Calculations on MnO3Sr in P6_3/mmc with PBEsol (remark: not the ground state) yield a net magnetization of 0.6 μB per atom.
With r²SCAN, we obtain for a thin (100)-oriented layer of Ni5Pd (about 8 Å thick ({110} on the underlying cubic axes), with Mn for the outermost Ni) a net magnetization of 1.8 μB per atom.
With TPSS, we obtain for BrClTi in P4/nmm a net magnetization of 0.7 μB per atom.
With PBEsol, we obtain for tetragonal Fe2B in I4/mcm a net magnetization of 1.1 μB per atom. When Fe2B (I4/mcm) is measured, the saturation moment per atom is 1.27 μB (0 K, absolute saturation).
With LDA+U, we obtain for CuLi2O8W2 in P-1 a net magnetization of 0.1 μB per atom.
With BLYP, we obtain for CoMo3Ta3W2 in R3 a net magnetization of 0.2 μB per atom.
With HSE06, we obtain for the (11-20) surface of CsCrS2 in R-3m (5.5 Å film) a net magnetization of 0.6 μB per atom.
With r²SCAN, we obtain for CoFe(110) in Cmme (9.1 Å film) a net magnetization of 2.3 μB per atom.
With PBE, we obtain for BiFe2MnO6 in R3 (remark: not the ground state) a net magnetization of 0.9 μB per atom.
Calculations on CeFeSi(100) in P4/nmm (4.0 Å film) with PBEsol yield a net magnetization of 0.0 μB per atom.
With r2SCAN+rVV10, we obtain for NiAs-type CrSb in P63/mmc a net magnetization of 1.5 μB per atom.
Calculations on an atomically thin sheet of Cl4MnZn in C2/m (2 layers) with rVV10 yield a net magnetization of 0.8 μB per atom.